Calculated properties

compound & space group & functional & result \\
\hline
LiBiZnF$_{6}$ & No. 163 & DFT (r2SCAN) & calculated least direct gap 5.38 eV; calculated band gap with spin-orbit coupling 4.09 eV \\
Cl4 Pt1 Rb2 & P4/mmm & hybrid DFT (HSE06) & calculated least direct gap 3.50 eV; calculated band gap with spin-orbit coupling 3.23 eV; calculated least direct gap with spin-orbit coupling 3.23 eV \\
Fe$_{15}$Ge$_{8}$O$_{36}$ & No. 2 & hybrid DFT (HSE06) & calculated least direct gap 1.44 eV \\
Cs$_{3}$RbCr$_{2}$O$_{8}$ & No. 164 & hybrid DFT (HSE06) & calculated least direct gap 4.61 eV; calculated band gap with spin-orbit coupling 4.56 eV \\